crystal	space group	system	functional	average κ_lat (r2SCAN+vdW, 300 K) [W m⁻¹ K⁻¹]	minimum principal component of κ_ph(300 K) from the BTE at the r²SCAN level [W m⁻¹ K⁻¹]	κ_L,max/κ_L,min at room temperature (r2SCAN, BTE)	average relative linewidth ⟨Γ/ω⟩ at room temperature from the r2SCAN phonon Boltzmann equation [%]	wave-like tunneling fraction of the lattice thermal conductivity at room temperature from the Boltzmann transport equation with r2SCAN [%]
SnCdRb2Te4	I-42m, #121	temperature: 300	Boltzmann equation in r²SCAN+rVV10	0.99	0.76	1.88	2.42	7.20
BiPbTeI3	P-4m2, #115	temperature: 300	Boltzmann equation in r²SCAN+rVV10	0.49	0.47	1.07	3.30	16.00
ZnBeS2	I-42d	temperature: 300	Boltzmann equation in r²SCAN+rVV10	22.4	22.00	1.03	0.60	0.56
PdTl2As2Se5	C2/c, #15	temperature: 300	Boltzmann equation in r²SCAN+rVV10	0.48	0.37	1.63	4.46	29.04